Calculated properties

Task: estimate the DFT (PBEsol) result for the (100) face of Co<sub>2</sub>Pt (space group Pnma, No. 62) (7.7 Å thick layer).
Answer: surface energy 2.60 J/m2

Task: estimate the PET-OMAD-S (machine-learned potential) result for the (100) face of In<sub>4</sub>GaTe<sub>4</sub>Se (space group Imm2, No. 44) (4.3 Å thick layer).
Answer: surface energy 0.29 J/m2